DFT results

Within PBEsol on HSE06 geometries, P on Si's site next to interstitial H in Si2N2O (Cmc21) (charge -1, spin 1/2, about C1 symmetry, nucleus: H with 1 N at 1.03 Å, part of the defect, 2.75 Å from the atom with the most spin) (remark: this charge is never the stable one) is found to have an isotropic ¹H hyperfine coupling a of -0.20 MHz, an axial ¹H hyperfine coupling b (A∥ = a + 2b) of 2.28 MHz and a net spin on the atom (in its Voronoi cell) of 0.003 electrons.
A vacancy of Ga next to interstitial H in beta-Ga2O3 (C2/m) (charge -1, spin 1/2, on the Ga site with 4 O at a mean 1.84 Å, about Cs symmetry, nucleus: H with 1 O at 0.97 Å, part of the defect, 6.45 Å from the atom with the most spin) was studied in DD-PBE0 on HSE06 geometries, where its isotropic ¹H hyperfine coupling a equals 0.00 MHz, its axial ¹H hyperfine coupling b (A∥ = a + 2b) equals 0.32 MHz and its net spin on the atom (in its Voronoi cell) equals 0.000 electrons.